{"compound": "tetragonal Cu2STe", "space_group": "I-42d", "system": "S_Cu (q = 0), vs. pure elements, 32 atoms/cell", "method": "SevenNet-l3i5 (machine-learned potential)", "E_form [eV]": 0.8}
{"compound": "cubic LaCr4Cu3O12 (lanthanum chromium copper oxide)", "space_group": "Im-3", "system": "B_O, on 1 of 24 sublattice sites", "method": "GGA-PBEsol", "substitution energy E_sub [eV]": 5.1}
{"compound": "NbCo", "space_group": "Pnma", "system": "(001) surface, 10.0 Å film", "method": "LDA", "DOS near E_F (about ±0.2 eV) [states/eV per atom]": 0.863}
{"compound": "rhombohedral Mg2Pb3S3Se2(11-20) slab", "space_group": "R-3m", "system": "4.0-Å-thick slab", "method": "rSCAN", "valence band maximum below the vacuum level [eV]": 5.6}